Computed values

ωB97M-V/SMD//B3LYP-D4 run on intermediate in the aqueous cleavage of the Ge-H bond of GeH(GeH3)2-H (a cluster model of germanium) by OH⁻, no further explicit waters, etchant at 1 mol/L, direct path with no adduct; at this point: with the bond broken and a new group on the center finished: IAO-derived charge of the germanium center = 0.58 e, IAO atomic charge on the departing H atom = -0.74 e, Ge–O Wiberg index for the newly created bond = 0.78
transition-state theory on HSE06-D3(BJ)//r²SCAN+rVV10 run on methylated amorphous SiO2 (a model of SiOCH), with 2.8 Si-CH3 and 1.4 OH per nm², benzenethiol adsorbed, 1.45 nm² cell, gas at 10 Pa (remark: not checked against measurements; one patch of a glass that a learned potential made; the slab may have a lower form) finished: log10 of the equilibrium fractional coverage by the intact molecule at 250 °C, ignoring reactions = -4.4